Measurements on unstrained Mn3O4 (hausmannite, I41/amd) find an ordered moment of 3.25 μB (for Mn, 4.7 K, octahedral B' site). Within PBE, Mn3O4 in I41/amd (-1.5% uniaxial strain along [001]) (remark: not the ground state) is found to have a largest atomic spin magnetic moment of 4.337 μ_B, an E(ε) − E(0) of 0.809 meV/atom and a uniaxial stress σ (positive in tension) of -1.311 GPa.
In3Ga3PAs5 in Pmm2 was studied in PET-OMat-S (machine-learned potential), where its volume equals 26.1 Å3/atom.